Simulation summary

F-covered W(110) (14.2 F nm⁻², added to the bare surface), one impact of a neutral 15 eV Ar atom, perpendicular incidence, path missing F (1.6 Å above the top) by 1.68 Å and F (1.3 Å above the top) by 1.37 Å, slab temperature 0 K, depth origin at the host's highest atom, increasing downward
functional: r2SCAN molecular dynamics
remark: one trajectory, not a mean
kinetic energy carried by the projectile 71.4 fs into the trajectory: 2.51 eV
kinetic energy carried by the projectile 87 fs into the trajectory: 4.06 eV
kinetic energy carried by the projectile 101.1 fs into the trajectory: 4.76 eV
kinetic energy carried by the projectile 114.6 fs into the trajectory: 4.91 eV
kinetic energy carried by the projectile 127.9 fs into the trajectory: 4.91 eV